Computed values

compound; space group; system; functional; remark; result
monoclinic HfO2; P21/c; N on O's site next to Y on Hf's site, charge +3, spin 1/2, on the O site with 3 Hf at a mean 2.08 Å, about C1 symmetry, nucleus: N with 2 O at 1.34 to 1.36 Å, 2 Hf at 2.47 to 2.58 Å and 1 Y at 2.95 Å, part of the defect and with the most spin; HSE06; -; "principal ¹⁴N hyperfine value (smallest in size) 0.90 MHz; principal ¹⁴N hyperfine value (middle in size) 2.56 MHz; principal ¹⁴N hyperfine value (largest in size) 125 MHz; core-polarization part of the isotropic ¹⁴N hyperfine coupling -40.8 MHz"
bare rhodium (111) substrate; -; band of the symmetric Rh-O stretch of O bonded to three Rh (2 modes per cell) at the reacting site after the step O2 → O* + O* (O2 dissociates at its O-O bond), 1.0 nm² cell; r2SCAN+rVV10; "not checked against measurements; the product may have lower forms"; infrared intensity (per cell, field normal to the surface) 11 km/mol
dissociation of H from adsorbed SiHOC(CH3)(CHC(CH3)(O)), leaving SiOC(CH3)(CHC(CH3)(O))* with H* also adsorbed, on the Co/Si-terminated (110) facet of CoSi2; -; -; optB88-vdW//rev-vdW-DF2; not checked against measurements; reaction energy (each species adsorbed separately) 0.46 eV
α-cristobalite SiO2(101) with 4.9 NH2 per nm²; -; "etch step (*O)Si(OH)3 + H2O(g) → *OH + Si(OH)4(g) (H2O breaking the last Si-O back bond; once the site has reacted with 2 H2O), 1.63 nm² cell"; rev-vdW-DF2//r2SCAN+rVV10; "r2SCAN+rVV10 missed its lab check on barriers; a lower path may exist; the surface is metastable, as it has a lower form"; "activation barrier (from the adsorbed state) 1.65 eV; transition-state energy (relative to the separated reactants) 1.00 eV; reverse barrier (from the adsorbed products) 1.65 eV"
m-zirconia; -; Nb(Zr)–Si(Zr) center, charge -1, spin 1, about C1 symmetry, nucleus: Nb with 7 O at 2.15 to 2.30 Å, part of the defect and with the most spin; PBEsol on HSE06 geometries; -; net spin on the atom (in its Voronoi cell) 1.291 electrons
amorphous InZnO_x (In/Zn = 1/2); -; "O atom (bonded to 3 In and 1 Zn; 2.86 Å from the defect) at interstitial H (charge +1; as a hydroxyl; nearest metals Zn at 2.3 Å, Zn at 2.4 Å, Zn at 2.5 Å, In at 2.6 Å and Zn at 2.7 Å)"; LAK on r2SCAN geometries; "such values missed their lab check; a learned potential made the glass; includes a lasting rearrangement of the glass"; quadrupole coupling C_Q of ¹⁷O -2.48 MHz
Si DB backed by three Si atoms near the Si(001)/HfO2 interface; -; 0.7 Å into the Si from interface 2, the lower (001) face of Si against HfO2, total charge 0, reaction: Si• + H2S → Si-SH + H; r2SCAN + transition-state theory with a kT/h prefactor; "one path at one site in one model; a route with other bond changes is lower; the released atom ends up bonded, not free; not checked against measurements"; "log10 of the zero-point-corrected reverse rate per second (at 125 °C) 1.6; log10 of the zero-point-corrected reverse rate per second (at 400 °C) 6.4"
Ti; P63/mmc; Ca migration by the vacancy mechanism, on Ti's site, paired with a vacancy of Ti; RPBE on r2SCAN geometries; "the same calculation in r2SCAN missed its lab check on differences between solutes; a structure wasn't relaxed in its final electronic state"; "activation energy of diffusion with equilibrium vacancies 2.35 eV; activation energy of diffusion at a fixed vacancy concentration 0.26 eV"
Si0.5Ge0.5(100) with coadsorbed OH (on every dimer Si) and H (on every dimer Ge) in an alternating-side pattern along the row; -; etch step (*Ge)2(*GeH)Si(OH) + HCl(g) → (*Ge)2SiCl(OH) + *GeH2 (HCl breaking the Si-Ge dimer bond), at the Si that starts bonded to O at 1.66, Ge at 2.39, Ge at 2.39 and Ge at 2.46 Å, whose 2.46 Å bond breaks, 1.22 nm² cell; r2SCAN+rVV10; "not checked against measurements; one random arrangement of the alloy"; "adsorption energy before reaction (negative if bound) -0.47 eV; reaction energy (from the separated reactants to the product) -1.03 eV"
the product complex of the gas-phase silylation Hf(N(CH3)2)4 + Si2H6 → Hf(N(CH3)2)3(SiH3) + SiH3N(CH3)2; -; singlet; PW6B95-D3(BJ)//ωB97X-D3(BJ); not checked against measurements; enthalpy at 298 K relative to the separated reactants -11.2 kJ/mol
alpha-Al2O3; R-3c; Mg on Al's site next to interstitial H, net spin 2 μB at charge +2 and 1 μB at charge +1; HSE06 + one-dimensional multiphonon theory; "it has rearranged away from the named sites; one charge is never the lowest (negative U); such values missed their lab check badly, and real capture can be far faster"; "direct multiphonon capture cross-section at 300 K (hole capture at charge +1) 3.2e-19 cm²; direct multiphonon capture cross-section at 150 K (hole capture at charge +1) 2.6e-20 cm²; direct multiphonon capture cross-section at 450 K (hole capture at charge +1) 1.4e-18 cm²; direct multiphonon capture coefficient at 300 K (hole capture at charge +1) 2.6e-12 cm³/s; activation energy of the capture cross-section near 300 K (hole capture at charge +1) 0.10 eV"
PtSSe (S-Pt-Se upward) on PtSe2, AbC AcB stacked heterobilayer; -; sites lettered from the bottom, anions in capitals, strained to a common lattice; LDA; not checked against measurements; "interlayer spacing between the facing atomic planes 2.615 Å; electrostatic potential step (vacuum above minus below) 534.1 mV; interlayer shear mode of rigid layers 19.6 cm-1; interlayer breathing mode of rigid layers 32.3 cm-1"
Nb_4 on single-layer WS2; -; lowest heaped or upright form; r2SCAN+rVV10; -; "shortest Nb-Nb distance within the cluster 2.52 Å; shortest distance to a surface S atom 2.33 Å; net Bader charge on the cluster 2.33 e; net Hirshfeld spin moment on the cluster 1.6 μB; adhesion energy against the free cluster frozen in this shape (positive if bound) 5.09 eV"
niobium carbide (NbC); Fm-3m, No. 225; Mg diffusion by exchange with a vacancy, on Nb's site, paired with a vacancy of Nb; RPBE on r2SCAN geometries; "not checked against measurements; the ideal crystal is unstable in this method"; solute-vacancy binding energy (positive if they attract) -0.09 eV
amorphous In-Ga-Zn oxide (In:Ga:Zn = 2:1:3); -; O atom (bonded to 2 In and 2 Zn at 1.91 to 2.19 Å), defect-free, quenched sample 5; HSE06 on r2SCAN geometries; "such values missed their lab check; a learned potential made the glass"; quadrupole coupling C_Q of ¹⁷O -3.01 MHz
amorphous InGaO_x (In/Ga = 3/1); -; "O atom (bonded to 2 In and 1 Ga; 1.74 Å from the defect) at interstitial H (charge -1; as a hydroxyl; nearest metals Ga at 2.4 Å, In at 2.4 Å, In at 2.5 Å, In at 2.7 Å and In at 3.5 Å)"; r²SCAN; "not checked against measurements; a learned potential made the glass; metals trap two of the electrons, and in HSE06 such forms are almost never as stable as charge +1; includes a lasting rearrangement of the glass; without the cell's charged background, about 0.2 eV higher per unit of positive charge; with the core hole its sign may differ"; "initial-state O 1s binding-energy shift (relative to its element's mean in the defect-free film) 0.09 eV; initial-state O 1s binding-energy shift (relative to the same atom without the defect) 0.15 eV"
Pmc21 MgZnO2 doped with 2.6×10^21 cm^-3 Al on Zn sites (12.5% substitution); -; ordered alloy, periodic array of neutral dopants, at the undoped r2SCAN lattice, no spin-orbit coupling; r²SCAN; not checked against measurements; dopant scattering potential for electrons (rms matrix element times cell volume, between states 0.96 Å⁻¹ apart and 1.88 eV from the band edge) 21 eV Å³
rhodium silicide (RhSi); Pnma, No. 62; Hf impurity, rich limits set by the pure elements or spontaneous vacancies, ignoring other compounds; r²SCAN; "this method missed its lab check; may not be converged with the cell's size; this route is in doubt"; "equilibrium activation energy of diffusion by Rh vacancies, from its most stable site (Rh-rich) 7.52 eV; equilibrium activation energy of diffusion by Rh vacancies, from its most stable site (Si-rich) 3.83 eV"
HfZrO4; Pc; C on O's site next to Mg on Hf's site, polar orthorhombic phase, Hf and Zr in alternate (001) planes, charge +1, spin 1/2, on the O site with 2 Hf and 1 Zr at a mean 2.11 Å, about C1 symmetry, nucleus: Hf with 6 O at 2.10 to 2.27 Å and 1 C at 2.26 Å, 2.26 Å from the atom with the most spin; HSE06; this charge is never the stable one; "net spin on the atom (in its Voronoi cell) 0.054 electrons; net p spin on the atom (in its PAW sphere) 0.001 electrons; net d spin on the atom (in its PAW sphere) 0.051 electrons"
zinc blende silicon carbide; -; P(Si)–Vac(Si) center, 3C polytype, charge 0, spin 3/2, about Cs symmetry, nucleus: Si with 4 C at 1.84 to 1.90 Å, 1.84 Å from the atom with the most spin, mean of 2 alike; DD-PBE0 on HSE06 geometries; the isotropic part lacks core polarization; "isotropic ²⁹Si hyperfine coupling a 9.07 MHz; axial ²⁹Si hyperfine coupling b (A∥ = a + 2b) 0.15 MHz"
gas-phase ion-pair formation e⁻ + CrO2H(NMe2) → CrO2H⁻ + NMe2⁺ (rearranged) + e⁻; -; -; B2GP-PLYP-D3(BJ)//ωB97X-D3(BJ); "not checked against measurements; the double hybrid and the other functionals disagree"; thermochemical threshold energy at 0 K 7.55 eV
amorphous In-Zn oxide (In:Zn = 2:1); -; "O atom (bonded to 4 In and 1 Zn; 3.38 Å from the defect) at interstitial H (charge +1; as a hydroxyl; nearest metals Zn at 2.4 Å, Zn at 2.5 Å, In at 2.6 Å, Zn at 2.6 Å and Zn at 3.0 Å)"; r²SCAN; "not checked against measurements; a learned potential made the glass; without the cell's charged background, about 0.2 eV higher per unit of positive charge; with the core hole its sign may differ"; "initial-state O 1s binding-energy shift (relative to its element's mean in the defect-free film) 0.22 eV; initial-state O 1s binding-energy shift (relative to the same atom without the defect) 0.14 eV"
interstitial O near the interface of Al2O3 on 4H-SiC(0001); -; 0.4 Å into the amorphous Al2O3 from interface 2, the C face, (000-1), of 4H-SiC against Al2O3, bonded to 3 Si at charge +2, bonded to 2 Al + 1 C at charge -2, Fermi level at the VBM of 4H-SiC, against O2 molecules; r²SCAN; "one site in one model; not checked against measurements"; formation energy (charge 0) -1.41 eV
gaseous MoBr(CO)3; -; name: bromotricarbonylmolybdenum; G0W0@ωB97X-D3(BJ)//ωB97X-D3(BJ); not checked against measurements; "binding energy of occupied level 7 (counted from the highest, with levels of like energy grouped) 11.1 eV; binding energy of occupied level 8 (counted from the highest, with levels of like energy grouped) 11.9 eV; binding energy of occupied level 9 (counted from the highest, with levels of like energy grouped) 15.1 eV; binding energy of occupied level 10 (counted from the highest, with levels of like energy grouped) 15.5 eV; binding energy of occupied level 11 (counted from the highest, with levels of like energy grouped) 15.8 eV; binding energy of occupied level 12 (counted from the highest, with levels of like energy grouped) 16.2 eV"
hydroxyl-terminated hexagonal La2O3(0001) with a surface OH density of 10.0 nm⁻²; -; reaction OH* + NH3 → NH2* + H2O (surface group's replacement), 1.20 nm² cell; rev-vdW-DF2//r2SCAN+rVV10; "not checked against measurements; a higher saddle may lie on the way; a lower path may exist; the product isn't quite the equation's; the saddle covers only a later part of the step"; "activation barrier (from the adsorbed state) 1.30 eV; transition-state energy (relative to the separated reactants) 0.78 eV"
Si-site C complexed with F in the vicinity of the interface between SiO2 and basal-plane 4H-SiC; -; 5.8 Å into the 4H-SiC from interface 1, the Si face, (0001), of 4H-SiC against SiO2; HISS; "one site in one model; not checked against measurements"; "passivation reaction energy (negative if exothermic) exchanging atoms with F2 molecules (Fermi level at mid-gap of 4H-SiC) 0.96 eV; passivation reaction energy (negative if exothermic) from HF, releasing 1/2 H2 (Fermi level at mid-gap of 4H-SiC) 4.00 eV"
unsaturated bond on a Ga atom bonded to three As atoms, close to the interface of Al2O3 on In0.5Ga0.5As(110); -; 0.8 Å into the In0.5Ga0.5As from interface 2, the lower (110) face of In0.5Ga0.5As against Al2O3, total charge +1, reaction: Ga-H + H in a bond of the channel → bare Ga + H2; HSE06 + transition-state theory with a kT/h prefactor; "one path at one site in one model; the bonds that change differ from those named; not checked against measurements"; "log10 of the zero-point-corrected forward rate per second (at 125 °C) 2.5; log10 of the zero-point-corrected forward rate per second (at 400 °C) 7.0; log10 of the zero-point-corrected reverse rate per second (at 125 °C) -1.2; log10 of the zero-point-corrected reverse rate per second (at 400 °C) 4.8"
gallium nitride (GaN); -; Na(Ga) center, charge -2, C3v symmetry, atom: the defect's Na, with 4 N as neighbours; r²SCAN; -; "single-atom (Einstein) wavenumber (stiffest axis, with all other atoms held) 330 cm-1; single-atom (Einstein) wavenumber (middle axis, with all other atoms held) 327 cm-1; single-atom (Einstein) wavenumber (softest axis, with all other atoms held) 309 cm-1"
luzonite Ga3AlAs4; P-43m; Si on Al's site, an ordered alloy, in the growth that favours it most, with chemical potentials relative to the elements of -0.16 eV for Si and -1.16 eV for Al; r2SCAN with HSE06 band edges; not checked against measurements; "formation energy with Fermi level at valence band top (charge +1) -0.51 eV; formation energy with Fermi level at valence band top (charge -1) 3.45 eV; formation energy with Fermi level in mid gap 0.33 eV"
amorphous In-Ga oxide (In:Ga = 1:5); -; "Ga atom (bonded to 4 O; 3.86 Å from the defect) at an O vacancy with one H 2.9 Å away (charge -1; as H on metal; the missing O was bonded to 4 Ga; the metals nearest to the vacant site are Ga at 1.4 Å, Ga at 1.5 Å, Ga at 2.4 Å, Ga at 3.5 Å and Ga at 3.8 Å)"; HSE06 on r2SCAN geometries; "such values missed their lab check; a learned potential made the glass; metals trap two of the electrons, and in HSE06 such forms are almost never as stable as charge +1"; quadrupole coupling C_Q of ⁷¹Ga 14.1 MHz
bare β-Ga2O3(010); -; ligand transfer O* + Hacnac → O-H* + acnac* (acnac = 4-iminopent-2-en-2-olate), which hands acnac to a top Ga atom (originally bonded to 3 O), 1.37 nm² cell; rev-vdW-DF2//r2SCAN+rVV10; "not checked against measurements; the surface is metastable, as it has a lower form"; "adsorption energy before reaction (negative if bound) -2.20 eV; reaction energy (from the separated reactants to the product) -2.57 eV; reaction energy (from the separated reactants to the product, in the surface's lowest form found) -3.43 eV"
SiH2Cl2* → SiHCl2* + H* on Co/Si-terminated CoSi(100) with 1.3 iPr-amd per nm²; -; 1.56 nm² cell, iPr-amd: N,N'-diisopropylacetamidinate; rev-vdW-DF2; "not checked against measurements; it may split as it lands"; reaction energy (each species adsorbed separately) -0.23 eV